First-principles data

Q: What does r2SCAN+rVV10//rev-vdW-DF2 give for the reaction MoCl4(gas) + 4/3 SiH3CH3(gas) ⟶ Mo(solid) + 4/3 SiCl3CH3(gas) + 2 H2(gas) (remark: this method missed its lab check, putting depositions too far uphill)?
A: The electronic reaction energy is -2.83 eV, the reaction free energy with each gas at 1 bar (200 °C) is -3.13 eV, the reaction free energy with each gas at 1 bar (300 °C) is -3.18 eV and the reaction free energy with each gas at 1 bar (400 °C) is -3.24 eV.

Q: What does optB88-vdW//rev-vdW-DF2 give for the reaction ScCp2Cl(g) + 4 Al(C2H5)3(g) → Al3Sc(s) + AlCl(g) + 2 CpH(g) + 12 C2H4(g) + 5 H2(g) (remark: this method missed its lab check, putting depositions too far uphill)?
A: The electronic reaction energy is 13.72 eV, the reaction free energy with each gas at 1 bar (200 °C) is 2.75 eV, the reaction free energy with each gas at 1 bar (300 °C) is 0.80 eV and the reaction free energy with each gas at 1 bar (400 °C) is -1.12 eV.

Q: What does optB88-vdW//rev-vdW-DF2 give for the reaction RuH2(PF3)4(g) + 1/2 O2(g) → Ru(s) + 4 PF3(g) + H2O(g) (remark: this method missed its lab check, putting depositions too far uphill)?
A: The electronic reaction energy is -0.28 eV, the reaction free energy with each gas at 1 bar (200 °C) is -3.02 eV, the reaction free energy with each gas at 1 bar (300 °C) is -3.56 eV and the reaction free energy with each gas at 1 bar (400 °C) is -4.10 eV.

Q: What does r2SCAN+rVV10//rev-vdW-DF2 give for the reaction Ti(N(CH3)2)2Cl2(g) + 11/3 Al(CH3)3(g) + 9/2 H2(g) → Al3Ti(s) + 2/3 AlCl3(g) + 2 CH3NCH2(g) + 11 CH4(g) (remark: this method missed its lab check, putting depositions too far uphill)?
A: The electronic reaction energy is -5.17 eV, the reaction free energy with each gas at 1 bar (200 °C) is -6.30 eV, the reaction free energy with each gas at 1 bar (300 °C) is -6.65 eV and the reaction free energy with each gas at 1 bar (400 °C) is -6.97 eV.

Task: estimate the r2SCAN+rVV10//rev-vdW-DF2 result for the reaction 3 Rh(acac)(CO)2(g) + 4/3 Si3H8(g) → Rh3Si4(s) + 3 CH3CCH(g) + 3 CH2CO(g) + 6 CO(g) + 23/6 H2(g) + 3 H2O(g) (acac: acetylacetonate) (remark: this method missed its lab check, putting depositions too far uphill).
Answer: electronic reaction energy 8.15 eV, reaction free energy with each gas at 1 bar (200 °C) -2.56 eV, reaction free energy with each gas at 1 bar (300 °C) -4.59 eV and reaction free energy with each gas at 1 bar (400 °C) -6.60 eV

Task: estimate the optB88-vdW//rev-vdW-DF2 result for the reaction Rh(EtCp)(chd)(g) + 9/4 CH3OH(g) → Rh(s) + 13/2 C2H4(g) + 9/4 CO(g) (chd: 1,3-cyclohexadiene) (remark: this method missed its lab check, putting depositions too far uphill).
Answer: electronic reaction energy 4.66 eV, reaction free energy with each gas at 1 bar (200 °C) -0.28 eV, reaction free energy with each gas at 1 bar (300 °C) -1.20 eV and reaction free energy with each gas at 1 bar (400 °C) -2.10 eV

Task: estimate the r2SCAN+rVV10//rev-vdW-DF2 result for Ni(PF3)4(g) + SiH4(g) → NiSi(s) + 4 PF3(g) + 2 H2(g) (remark: this method missed its lab check, putting depositions too far uphill).
Answer: electronic reaction energy 1.50 eV, reaction free energy with each gas at 1 bar (200 °C) -1.52 eV, reaction free energy with each gas at 1 bar (300 °C) -2.09 eV and reaction free energy with each gas at 1 bar (400 °C) -2.64 eV

Task: estimate the rev-vdW-DF2 result for the reaction Ta((CH3)3CN)(N(CH3)2)3(g) + 2 SiHCl3(g) → TaSi2(s) + CH3C(CH2)CH3(g) + 2 CH3NCH2(g) + 2 HCN(g) + 3/2 H2(g) + 6 HCl(g) (remark: this method missed its lab check, putting depositions too far uphill).
Answer: electronic reaction energy 11.21 eV, reaction free energy with each gas at 1 bar (200 °C) 3.62 eV, reaction free energy with each gas at 1 bar (300 °C) 2.27 eV and reaction free energy with each gas at 1 bar (400 °C) 0.92 eV

Q: What does rev-vdW-DF2 give for the reaction Ir(acac)3(g) + 15/2 H2(g) → Ir(s) + 6 CO(g) + 9 CH4(g) (acac: acetylacetonate) (remark: this method missed its lab check, putting depositions too far uphill)?
A: The electronic reaction energy is -0.77 eV, the reaction free energy with each gas at 1 bar (200 °C) is -5.93 eV, the reaction free energy with each gas at 1 bar (300 °C) is -7.07 eV and the reaction free energy with each gas at 1 bar (400 °C) is -8.17 eV.

Q: What does optB88-vdW//rev-vdW-DF2 give for the reaction Co(EtCp)2(g) + AlI3(g) + 5 H2(g) → CoAl(s) + 7 C2H4(g) + 3/2 I2(g) (remark: this method missed its lab check, putting depositions too far uphill)?
A: The electronic reaction energy is 3.38 eV, the reaction free energy with each gas at 1 bar (200 °C) is 2.07 eV, the reaction free energy with each gas at 1 bar (300 °C) is 1.69 eV and the reaction free energy with each gas at 1 bar (400 °C) is 1.34 eV.

Task: estimate the optB88-vdW//rev-vdW-DF2 result for the reaction 15 CoSi2(s) + Co(EtCp)2(g) → 16 CoSi(s) + 14 SiC(s) + 9 H2(g) (remark: this method missed its lab check, putting depositions too far uphill).
Answer: electronic reaction energy -7.06 eV, reaction free energy with each gas at 1 bar (200 °C) -12.35 eV, reaction free energy with each gas at 1 bar (300 °C) -13.06 eV and reaction free energy with each gas at 1 bar (400 °C) -13.76 eV

Q: What does r2SCAN+rVV10//rev-vdW-DF2 give for Ni(CH2CHCH2)2(g) + 2 SiH2I2(g) → NiSi2(s) + 3 C2H2(g) + 4 H2(g) + 2 I2(g) (remark: this method missed its lab check, putting depositions too far uphill)?
A: The electronic reaction energy is 8.23 eV, the reaction free energy with each gas at 1 bar (200 °C) is 3.90 eV, the reaction free energy with each gas at 1 bar (300 °C) is 3.14 eV and the reaction free energy with each gas at 1 bar (400 °C) is 2.37 eV.

Q: What does optB88-vdW//rev-vdW-DF2 give for the reaction Co(tmeda)Cl2(g) + 4 SiH3Cl(g) → CoSi2(s) + tmeda(g) + 2 SiHCl3(g) + 5 H2(g) (tmeda: tetramethylethylenediamine) (remark: this method missed its lab check, putting depositions too far uphill)?
A: The electronic reaction energy is -2.43 eV, the reaction free energy with each gas at 1 bar (200 °C) is -3.97 eV, the reaction free energy with each gas at 1 bar (300 °C) is -4.24 eV and the reaction free energy with each gas at 1 bar (400 °C) is -4.52 eV.

Task: estimate the rev-vdW-DF2 result for the reaction Ti(N(CH3)2)4(g) + 1/2 [AlCl3]2(g) + 3/2 H2(g) → TiAl(s) + 2 HN(CH3)2(g) + 2 CH3NCH2(g) + 3 HCl(g) (remark: this method missed its lab check, putting depositions too far uphill).
Answer: electronic reaction energy 7.00 eV, reaction free energy with each gas at 1 bar (200 °C) 4.00 eV, reaction free energy with each gas at 1 bar (300 °C) 3.41 eV and reaction free energy with each gas at 1 bar (400 °C) 2.83 eV

Task: estimate the optB88-vdW//rev-vdW-DF2 result for the reaction Ti(N(CH3)2)3Cp(g) + 2 SiH3N(CH3)2(g) → TiSi2(s) + 5 CH3NCH2(g) + 5/2 C2H4(g) + 3 H2(g) (remark: this method missed its lab check, putting depositions too far uphill).
Answer: electronic reaction energy 7.14 eV, reaction free energy with each gas at 1 bar (200 °C) 1.29 eV, reaction free energy with each gas at 1 bar (300 °C) 0.22 eV and reaction free energy with each gas at 1 bar (400 °C) -0.86 eV

Q: What does RPBE//rev-vdW-DF2 give for the reaction NbCp(CO)4(g) + 4 SiH3Cl(g) → NbSi2(s) + 5/3 CH3CCH(g) + 2 SiCl2(g) + 4 CO(g) + 31/6 H2(g) (remark: this method missed its lab check, putting depositions too far uphill)?
A: The electronic reaction energy is 6.20 eV, the reaction free energy with each gas at 1 bar (200 °C) is 0.62 eV, the reaction free energy with each gas at 1 bar (300 °C) is -0.44 eV and the reaction free energy with each gas at 1 bar (400 °C) is -1.50 eV.

Task: estimate the r2SCAN+rVV10//rev-vdW-DF2 result for the reaction Al(CH3CH(CH2)CH3)3(g) + Rh(CH2CHCH2)3(g) → RhAl(s) + 3 CH3C(CH2)CH3(g) + 3 CH2CCH2(g) + 3 H2(g) (remark: this method missed its lab check, putting depositions too far uphill).
Answer: electronic reaction energy 4.14 eV, reaction free energy with each gas at 1 bar (200 °C) -1.88 eV, reaction free energy with each gas at 1 bar (300 °C) -2.93 eV and reaction free energy with each gas at 1 bar (400 °C) -3.98 eV